DFT results

IrGa2(10-10) surface [#189], 12.3 Å slab / GAM (remark: doubtful: it includes the strain energy of another functional's geometry) / surface formation energy 1.46 J/m^2
HfTi2Al4(101) surface [#139], 12.4 Å slab / DFT (LDA) (remark: doubtful: it includes the strain energy of another functional's geometry) / surface formation energy 1.95 J/m^2
Ti3Pt2NiSi3 [P3m1], (11-20) surface, 4.1 Å film / DFT-PBEsol / surface formation energy 2.25 J/m^2
LaTl5Te4(010) surface [#12], 4.6 Å slab / DFT-PBEsol / surface formation energy 0.28 J/m^2
BaRh2Zn(11-20) surface [#160], 8.7 Å slab / r2SCAN+SOC / surface formation energy 1.19 J/m^2
MnP-type PdGe [Pnma], (110) surface, 6.1 Å film / DFT-r2SCAN / surface formation energy 1.27 J/m^2
KNaPdS2(010) surface [#36], 16.5 Å slab / DFT-HSE06 / surface formation energy 0.51 J/m^2
CaRhBi(010) surface [#62], 9.3 Å slab / DFT-r2SCAN / surface formation energy 0.80 J/m^2
FeCoNi(110) surface [#123], 5.2 Å slab / optPBE-vdW (remark: doubtful: it includes the strain energy of another functional's geometry) / surface formation energy 2.45 J/m^2
Zr2FeIn(110) surface [#123], 11.1 Å slab / MACE-MPA-0 (machine-learned potential) / surface formation energy 1.38 J/m^2
SrMg2O3 [Immm], (010) surface, 8.3 Å film / PBEsol+D3 (remark: doubtful: it includes the strain energy of another functional's geometry) / surface formation energy 1.40 J/m^2
CoNiCuAl2(11-20) surface [#156], 3.9 Å slab / DFT-PBEsol / surface formation energy 1.78 J/m^2
Y3Co2Zn [P4/mmm], (110) surface, 4.7 Å film / DFT-PBEsol / surface formation energy 1.14 J/m^2
ScPtGa [Pnma], (010) surface, 6.5 Å film / DFT-HSE06 (remark: doubtful: it includes the strain energy of another functional's geometry) / surface formation energy 1.71 J/m^2
Ti3Al(10-11) surface [#194], 13.5 Å slab / r2SCAN+D3(BJ)-ATM / surface formation energy 2.51 J/m^2
CaInO2Cl(100) surface [#12], 16.2 Å slab / DFT-HSE06 / surface formation energy 0.75 J/m^2
InBiTe(010) surface [#62], 4.4 Å slab / DFT-PBEsol / surface formation energy 0.32 J/m^2
Mg3Pd(11-20) surface [#194], 6.9 Å slab / DFT-PBEsol / surface formation energy 0.94 J/m^2
Pd8Au [I4/mmm], (100) surface, 16.5 Å film / EAM (force field) / surface formation energy 1.71 J/m^2
VCo8(110) surface [#139], 5.2 Å slab / DFT-PBEsol (remark: doubtful) / surface formation energy 3.06 J/m^2
YFeIrSi2(100) surface [#119], 8.0 Å slab / DFT-PBEsol / surface formation energy 2.43 J/m^2
RhCoPt2(11-20) surface [#166], 4.0 Å slab / DFT-r2SCAN (remark: doubtful) / surface formation energy 2.17 J/m^2
Cs2UO4(100) surface [#139], 10.9 Å slab / DFT-r2SCAN / surface formation energy 0.53 J/m^2
Ti2Ru3Ni2Al3(110) surface [#99], 4.3 Å slab / DFT-HSE06 (remark: doubtful: it includes the strain energy of another functional's geometry) / surface formation energy 2.37 J/m^2